Simulation summary

| formula | case | method | remark | result |
|---|---|---|---|---|
| gas-phase reaction Al(EtCp)Cl2 → Al(CH3)Cl2 + cyclo[C(CH2)CHCHCHCH] | - | PBE0-D3(BJ) | a bond opens before this saddle, over an unknown barrier | imaginary frequency of the transition state (magnitude) 375 cm-1; breaking C–C bond length in the transition state 2.203 angstrom; Al-C bond length in the transition state (breaking bond) 2.215 angstrom; Al···C distance in the TS geometry (bond making) 2.099 angstrom |
| gas-phase reaction Ti(C5Me5)(NMe2)3 → Ti(C5Me5)H(NMe2)2 + MeN=CH2 | - | PBE0-D3(BJ) | - | imaginary frequency of the transition state (absolute value) 148 cm-1; breaking C-H bond length in the transition state 1.979 angstrom; breaking Ti-N bond length in the transition state 2.717 angstrom; TS Ti-H bond distance (bond being made) 1.729 angstrom |
| the gas-phase reaction Sn(dmamp)2 + HF → SnF(dmamp) + Hdmamp | dmamp: 1-dimethylamino-2-methyl-2-propoxo | PBE0-D3(BJ) | - | imaginary frequency of the transition state (absolute value) 137 cm-1; breaking F-H bond length in the transition state 1.308 angstrom; breaking Sn-O bond length in the transition state 2.350 angstrom; TS O-H bond distance (bond being made) 1.064 angstrom; TS Sn-F bond distance (bond being made) 2.440 angstrom |
| gas-phase reaction B(nPr)3 → BH(nPr)2 + propene | - | ωB97M-V | - | imaginary frequency of the transition state (absolute value) 220 cm-1; breaking C-H bond length in the transition state 1.857 angstrom; breaking B-C bond length in the transition state 1.829 angstrom; TS B-H bond distance (bond being made) 1.232 angstrom |